Calculated properties

formula  case  functional  remark  result
bare W(110) surface  ordered monolayer of the thiol C7H8S (R-SH → RS* + ½ H2, R = benzyl), 4.04 molecules per nm², 2 per cell  r2SCAN+rVV10 on rev-vdW-DF2 geometries  this kind of calculation missed its lab check; such changes were mostly too negative  work function difference (coated minus uncoated) -1.68 eV
bare Cu(100) surface  ordered monolayer of the carboxylic acid C7H6O2 (R-COOH → RCOO* + ½ H2, R = phenyl), 4.51 molecules per nm², 2 per cell  r2SCAN+rVV10 on rev-vdW-DF2 geometries  this kind of calculation missed its lab check; such changes were mostly too negative  work function difference (coated minus uncoated) -1.45 eV
pristine α-Al2O3(0001)  ordered monolayer of the carboxylic acid C11H5F17O2 (R-COOH → RCOO* + H*, R = 1H,1H,2H,2H-perfluorodecyl, H* on a surface anion), 3.41 molecules per nm², 2 per cell  optB88-vdW on rev-vdW-DF2 geometries  this kind of calculation missed its lab check; such changes were mostly too negative; includes a rearrangement of the surface  vacuum level shift ΔE_vac on coating, excluding band bending 0.65 eV
bare Cu2O(111) surface  ordered monolayer of the thiol C6HF5S (R-SH → RS* + H*, R = pentafluorophenyl, H* on a surface anion), 3.23 molecules per nm², 2 per cell  optB88-vdW on rev-vdW-DF2 geometries  this kind of calculation missed its lab check; such changes were mostly too negative; a non-stoichiometric surface may be more stable; the molecules pull a cation off the surface, and may etch it  vacuum level shift ΔE_vac on coating, excluding band bending 0.10 eV
bare rutile TiO2(110)  ordered monolayer of the thiol C8H18S (R-SH → RS* + H*, R = octyl, H* on a surface anion), 2.61 molecules per nm², 1 per cell  optB88-vdW on rev-vdW-DF2 geometries  this kind of calculation missed its lab check; sensitive to the slab's thickness; such changes were mostly too negative  vacuum level shift ΔE_vac on coating, excluding band bending -0.74 eV
bare monoclinic WO3(001)  ordered monolayer of the sulfonic acid C12H26O3S (R-SO3H → RSO3* + H*, R = dodecyl, H* on a surface anion), 3.69 molecules per nm², 2 per cell  BEEF-vdW on rev-vdW-DF2 geometries  this kind of calculation missed its lab check; such changes were mostly too negative; protons moved, so the layer isn't quite the equation's product  vacuum level shift ΔE_vac on coating, excluding band bending -0.65 eV
bare Ru(0001) surface  ordered monolayer of the thiol C11H25NS (R-SH → RS* + ½ H2, R = 11-aminoundecyl), 3.97 molecules per nm², 1 per cell  rev-vdW-DF2  this kind of calculation missed its lab check; such changes were mostly too negative  work function difference (coated minus uncoated) -3.16 eV
bare TiN(100) surface  ordered monolayer of the phosphonic acid C8H19O3P (R-PO(OH)2 → RPO3H* + ½ H2, R = octyl), 3.2 molecules per nm², 2 per cell  optB88-vdW on rev-vdW-DF2 geometries  this kind of calculation missed its lab check; such changes were mostly too negative; noisy by about 0.05 eV  work function difference (coated minus uncoated) 0.36 eV
bare Mo(110) surface  ordered monolayer of the thiol C8H18S (R-SH → RS* + ½ H2, R = octyl), 4.77 molecules per nm², 1 per cell  r2SCAN+rVV10 on rev-vdW-DF2 geometries  this kind of calculation missed its lab check; such changes were mostly too negative  work function difference (coated minus uncoated) -2.14 eV
bare monoclinic HfO2(001) substrate  ordered monolayer of the sulfonic acid C18H38O3S (R-SO3H → RSO3* + H*, R = octadecyl, H* on a surface anion), 2.53 molecules per nm², 2 per cell  r2SCAN+rVV10 on rev-vdW-DF2 geometries  this kind of calculation missed its lab check; such changes were mostly too negative; includes a rearrangement of the surface  vacuum level shift ΔE_vac on coating, excluding band bending -1.27 eV
bare Co(0001) surface  ordered monolayer of the thiol C11H24OS (R-SH → RS* + ½ H2, R = 11-hydroxyundecyl), 4.76 molecules per nm², 1 per cell  rev-vdW-DF2  this kind of calculation missed its lab check; such changes were mostly too negative  work function difference (coated minus uncoated) -2.58 eV
bare Ta(110) surface  ordered monolayer of the phosphonic acid C6H7O3P (R-PO(OH)2 → RPO3H* + ½ H2, R = phenyl), 4.35 molecules per nm², 2 per cell  r2SCAN+rVV10 on rev-vdW-DF2 geometries  this kind of calculation missed its lab check; such changes were mostly too negative  work function difference (coated minus uncoated) -3.02 eV
H/Ge(100)-(2×1) (1 H on each dimer atom)  ordered monolayer of the alkene C6H12 (Ge-H* + R-CH=CH2 → Ge-CH2CH2R*, R = butyl), 3.13 molecules per nm², 1 per cell  BEEF-vdW on rev-vdW-DF2 geometries  this kind of calculation missed its lab check; such changes were mostly too negative  vacuum level shift ΔE_vac on coating, excluding band bending -0.67 eV
bare wurtzite ZnO(10-10)  ordered monolayer of the phosphonic acid C7H9O3P (R-PO(OH)2 → RPO3H* + H*, R = benzyl, H* on a surface anion), 3.98 molecules per nm², 2 per cell  rev-vdW-DF2  this kind of calculation missed its lab check; such changes were mostly too negative; protons moved, so the layer isn't quite the equation's product  vacuum level shift ΔE_vac on coating, excluding band bending -0.04 eV
α-cristobalite SiO2(101) surface with 4.9 single silanol groups per nm²  ordered monolayer of the aminosilane C11H19NSi (O-H* + R-SiMe2(NMe2) → O-SiMe2R* + HNMe2, R = benzyl), 2.45 molecules per nm², 2 per cell  optB88-vdW on rev-vdW-DF2 geometries  this kind of calculation missed its lab check; such changes were mostly too negative  vacuum level shift ΔE_vac on coating, excluding band bending -0.65 eV
bare Pt(111)  ordered monolayer of the thiol C4H10S (R-SH → RS* + ½ H2, R = butyl), 5 molecules per nm², 1 per cell  rev-vdW-DF2  this kind of calculation missed its lab check; such changes were mostly too negative  work function difference (coated minus uncoated) -2.34 eV
bare monoclinic ZrO2(-111) substrate  ordered monolayer of the thiol C4H10S (R-SH → RS* + H*, R = butyl, H* on a surface anion), 4.51 molecules per nm², 2 per cell  rev-vdW-DF2  this kind of calculation missed its lab check; such changes were mostly too negative; protons moved, so the layer isn't quite the equation's product  vacuum level shift ΔE_vac on coating, excluding band bending -0.79 eV
bare Ir(111) surface  ordered monolayer of the thiol C18H38S (R-SH → RS* + ½ H2, R = octadecyl), 3.93 molecules per nm², 1 per cell  rev-vdW-DF2  this kind of calculation missed its lab check; such changes were mostly too negative  work function difference (coated minus uncoated) -2.00 eV
Si(111), with one H on each top Si atom  ordered monolayer of the alkyne C10H18 (Si-H* + R-C≡CH → Si-CH=CHR*, R = octyl), 3.13 molecules per nm², 2 per cell  r2SCAN+rVV10 on rev-vdW-DF2 geometries  this kind of calculation missed its lab check; such changes were mostly too negative  vacuum level shift ΔE_vac on coating, excluding band bending -0.93 eV